According to GGA-PBEsol, PdNi3Ge4 (Pm) (-2.4% biaxial strain in the (010) plane, other dimensions held) has a DOS within ~0.2 eV of EF of 0.268 states/eV per atom, an E(ε) − E(0) of 18.15 meV per atom and an average in-plane stress (tensile positive) of -8.822 GPa. According to GGA-PBE, monoclinic W2MoSi6 (C2/m) (-4.5% biaxial strain in (001), no Poisson relaxation) has a DOS within ~0.2 eV of EF of 0.092 states/eV per atom, an E(ε) − E(0) of 108.8 meV per atom and an average in-plane stress (tensile positive) of -31.46 GPa. According to GGA-PBE, MgCd4ZnTe6 (Cm) (+1% biaxial strain in the (001) plane, other dimensions held) has an electron effective mass m* of 0.07 m_0. At the LDA level, anhydrite II (anhydrous calcium sulfate) ((010) biaxial strain, ε = -3%) shows a calculated electronic band gap of 6.30 eV. At the GGA-PBE level, rhombohedral V2Te3 (R-3) ((0001) biaxial strain, ε = -2%) shows a magnetic moment per atom of 0.80 μ_B/atom. According to PET-OMat-S+D3(BJ) (machine-learned potential), rhombohedral K4PbCTe (R3m) has an atomic volume of 40.1 Å³ per atom. At the WC+SOC level, a two-dimensional (2D) nanosheet of YTeI shows an electron effective mass m* of 0.61 m_0. At the r²SCAN level, orthorhombic Re3B (Cmcm) (-2.25% biaxial strain in (001), no Poisson relaxation) (remark: doubtful) shows an E(ε) − E(0) of 37.80 meV per atom. At the GGA-PBEsol level, monoclinic ordered Sn0.5Ge0.5Se0.125Te0.875 (Cm) ((100) biaxial strain, ε = -0.75%) shows an E(ε) − E(0) of 0.732 meV per atom and an average in-plane stress (tensile positive) of -0.525 GPa. According to PET-OMat-S (machine-learned potential), cubic Mg2CdPb (F-43m) has a lowest zone-centre optic mode frequency (negative when imaginary) of 70.52 cm^-1. At the GGA-PBEsol level, monoclinic W3Nb2 (C2/m) (at the lattice parameters of W3Mo2) shows a mean nearest-neighbour distance of 2.712 angstrom and an average Nb-site bond length (8 nearest neighbors) of 2.726 angstrom. According to LDA, Li4NiPdAs4 (C2/m) (-0.5% biaxial strain in the (001) plane) has an atomic volume of 16.4 Å³ per atom. According to non-SCC DFTB (tight binding), orthorhombic tridymite (silicon(IV) oxide) (C2221) (uniaxially strained by -0.8% along [100]) has an E(ε) − E(0) of 0.127 meV per atom and a stress along the uniaxial loading direction (positive for tension) of -0.365 GPa. According to PBE+D3(BJ), trigonal NbMoS2Se2 (P3m1) has an atomic volume of 19.1 Å³ per atom. According to GGA-PBE, rhombohedral yttrium monoaluminate (R-3c) (+1.12% shear deformation between [0001] and [1-100]) has a calculated minimum direct band gap of 5.061 eV. At the GGA-PBE level, rhombohedral InGaMgO4 (R3m) shows an electron effective mass m* of 0.23 m_0.